{"formula": "CuIn3Sb2Te2", "sg": "P-4m2", "case": "-3% uniaxial strain along [100], other dimensions held", "xc": "r²SCAN", "remark": "without LO-TO splitting", "highest Γ-point phonon frequency [cm^-1]": 192}
{"formula": "Be₃Zn₃S₅Se", "sg": "P3m1", "case": "+2% (0001) biaxial strain, out-of-plane dimension fixed", "xc": "r²SCAN", "remark": "without LO-TO splitting", "highest Γ-point phonon frequency [cm^-1]": 616}
{"formula": "β-MoGe2", "sg": "I4/mmm", "case": "-3.6% uniaxial strain along [100]", "xc": "PBEsol", "remark": "without LO-TO splitting", "highest Γ-point phonon frequency [cm^-1]": 264}
{"formula": "MgSc₃N", "sg": "Pm-3m", "xc": "PET-OMat-S (machine-learned potential)", "remark": "without LO-TO splitting", "highest Γ-point phonon frequency [cm^-1]": 383}
{"formula": "InPO4", "sg": "I41/amd", "xc": "HSE06", "remark": "without LO-TO splitting", "highest Γ-point phonon frequency [cm^-1]": 1065}
{"formula": "NaMnSb", "sg": "P4/nmm", "xc": "r²SCAN", "remark": "not the ground state; without LO-TO splitting", "highest Γ-point phonon frequency [cm^-1]": 188}
{"formula": "Sr2ZrTiO6", "sg": "C2/m", "case": "-0.8% biaxial strain in the (001) plane", "xc": "PBEsol", "remark": "without LO-TO splitting", "highest Γ-point phonon frequency [cm^-1]": 813}
{"formula": "Zr6C5", "sg": "C2/m", "xc": "PBEsol", "remark": "without LO-TO splitting", "highest Γ-point phonon frequency [cm^-1]": 639}